Calculated properties

1. Si-centred dangling bond with O₂Si back-bonds near the interface of SiO2 grown on Si(110), 1.4 Å into the amorphous SiO2 from interface 1, total charge -1, reaction: Si-H → H in one of that atom's back bonds: r²SCAN (remark: one path at one site in one model; the bonds that change differ from those named; the same calculation in HSE06 missed its lab check) energy of the transition state relative to the neutral passivated site alone and an electron at the conduction edge of Si 2.86 eV